Simulation summary

Within DD-r²SCAN, a P atom occupying a Hf lattice site in monoclinic HfO2 [#14] (M_tot = 0 μ_B at q = +1, M_tot = 1 μ_B at q = 0, metastable state at q = 0) (remark: one charge is never the lowest (negative U); such values missed their lab check) is found to have a vertical absorption energy for exciting an electron from the defect at charge 0 to the conduction band of 2.31 eV.
Within hybrid DFT (HSE06), Ir on Si's site in α-quartz SiO2 [P3221] (net spin 1 μB at charge -2 and 2 μB at charge -3, in a metastable form at charge -2) (remark: the spin is unsure; a lower electronic state was found; an unsure charge correction; such energies were too low in their lab check) is found to have a vertical absorption energy for exciting an electron from the defect at charge -3 to the conduction band of 2.54 eV and a vertical emission energy for radiative capture of a hole by the defect in charge state -3 of 5.28 eV.